First-principles data

1. TS of the gas-phase protonolysis MoOCl₃ + HN(CH₃)₂ → MoO(N(CH₃)₂)Cl₂ + HCl, doublet pathway: ωB97X-D3(BJ) magnitude of the imaginary vibrational frequency 262 cm-1, Hirshfeld fragment charge (first reactant) -0.10 e, α minus β electron population on the first reactant's atoms 0.94
2. the transition state of the gas-phase protolysis Ir(acac)(CO)2 + PH3 → Ir(PH2)(CO)2 + Hacac, singlet path; Hacac: acetylacetone (enol), acac: acetylacetonate: ωB97X-D3(BJ) magnitude of the imaginary vibrational frequency 1221 cm-1, Hirshfeld fragment charge (first reactant) -0.13 e
3. third transition state in the aqueous cleavage of the Zr-O bond of Zr(OH)3-OSi(OH)3 (a cluster model of a silicate of Zr) by H3PO4, 3 further explicit waters, etchant at 1 mol/L, a path on which the metal first binds the new group; at this point: Zr-O breaks: B3LYP-D4/C-PCM magnitude of the imaginary vibrational frequency 73 cm-1
4. transition state of the gas-phase ligand exchange Ni(CH2CHCH2)Cp + SiCl(CH3)3 → NiCpCl + Si(CH2CHCH2)(CH3)3, on the singlet potential energy surface: ωB97X-D3(BJ) magnitude of the imaginary vibrational frequency 107 cm-1, bond length d_Ni–Si of the additional bond between the two reacting species 2.38 Å, order of the additional nickel-silicon bond between the two reacting species from Mayer analysis 0.42, Hirshfeld fragment charge (first reactant) 0.18 e
5. TS of the protolysis AlH(CH₃)₂(g) + CH₃C(O)OH(g) → Al(CH₃C(O)O)(CH₃)₂(g) + H₂(g), on the singlet potential energy surface: ωB97X-D3(BJ) magnitude of the imaginary vibrational frequency 883 cm-1, bond length d_Al–H of the additional bond between the two reacting species 2.18 Å, order of the additional aluminum-hydrogen bond between the two reacting species from Mayer analysis 0.15, Hirshfeld fragment charge (first reactant) -0.02 e
6. transition state of the gas-phase ligand exchange Ru(acac)2(CO)2 + AlCl3 → Ru(acac)Cl(CO)2 + Al(acac)Cl2, singlet path, step 2 of 2; acac: acetylacetonate: ωB97X-D3(BJ) magnitude of the imaginary vibrational frequency 32 cm-1, Hirshfeld fragment charge (first reactant) 0.37 e
7. the transition state of the gas-phase ligand exchange WOF4 + SiH2I2 → WOF3I + SiH2FI, singlet path: ωB97X-D3(BJ) magnitude of the imaginary vibrational frequency 132 cm-1, Hirshfeld fragment charge (first reactant) -0.10 e
8. transition state for gas-phase ligand exchange between HfF₄ and BCl₃ to give HfClF₃ and BCl₂F, S = 0 pathway, step 2 of 2: ωB97X-D3(BJ) magnitude of the imaginary vibrational frequency 54 cm-1, Hirshfeld fragment charge (first reactant) 0.06 e
9. transition structure of aqueous-phase W-O bond cleavage in WO₂(OH)-OWO₂OH, a cluster representing WO₃, by OH⁻, 4 further explicit waters, etchant at 1 mol/L, hydrolysis; at this point: W-O breaks: B3LYP-D4/C-PCM magnitude of the imaginary vibrational frequency 39 cm-1
10. TS(Al(CH₃)₃ + O → Al(CH₂)(CH₃)₂ + OH, gas-phase abstraction), along the triplet reaction path: ωB97X-D3(BJ) magnitude of the imaginary vibrational frequency 1562 cm-1, bond length d_Al–O of the additional bond between the two reacting species 1.78 Å, order of the additional aluminum-oxygen bond between the two reacting species from Mayer analysis 0.97, bond length d_C–O of the additional bond between the two reacting species 2.38 Å, order of the additional carbon-oxygen bond between the two reacting species from Mayer analysis 0.13, Hirshfeld fragment charge (first reactant) 0.34 e
11. the first transition state in the aqueous cleavage of the Ta-O bond of TaO(OH)2-OTaO(OH)2 (a cluster model of Ta2O5) by HF, 3 further explicit waters, etchant at 1 mol/L, a path on which the metal first binds the new group; at this point: Ta-F forms: B3LYP-D4/C-PCM magnitude of the imaginary vibrational frequency 87 cm-1
12. transition state of the gas-phase reaction MoOCl4 + Si(OCH3)(OSiH3)3 → Mo(OSi(OSiH3)3)(CH3O)Cl4, singlet path; second reactant: a molecular model of a methoxy group; surface modeled: silica: ωB97X-V magnitude of the imaginary vibrational frequency 75 cm-1, Hirshfeld fragment charge (first reactant) 0.02 e